Experimentally, SiC (phase not stated) has a shear modulus of 174 GPa (ceramic, reaction bonded, density 3210 kg/m3), a density of 3211 kg/m³, or 3.211 g/cm³ (whisker) and a bulk modulus of 221 GPa. Experimentally, SiC (α, P63mc) has a Young's modulus of 450 GPa (pressureless-sintered dense commercial ceramic) and a Poisson's ratio of 0.19 (ceramic). According to r²SCAN, 18H-silicon carbide has a modulus of rigidity of 202 GPa, a Young's modulus E of 468 GPa, a Poisson ratio of 0.16, a theoretical density of 3.22 g/cm^3, a bulk modulus B of 228 GPa and an A^U of 0.12.
At the r2SCAN+U level, tetragonal Rb2PbCoO4 (space group I-4, no. 82) shows an energy above the ground-state hull of 47 meV/atom, a theoretical density of 5.68 g/cm^3 and a ΔHf (incl. SOC) of -1.333 eV per atom.